{"compound": "Al₄TeSe₂S", "space_group": "P3m1", "system": "As_Se (site 2 of 2), 1 in 8", "method": "PBE+D3(BJ)", "remark": "doubtful", "total spin magnetic moment of the cell [μ_B]": 0.182, "largest local spin magnetic moment μ_spin [μ_B]": 0.021}
{"compound": "SiO₂ (silica)", "space_group": "Cc", "system": "(010) surface, 4.3 Å film", "method": "PBEsol+D3(BJ)", "EA [eV]": 2.09, "measured": "SiO2 (amorphous): electron affinity 0.9 eV (298 K)"}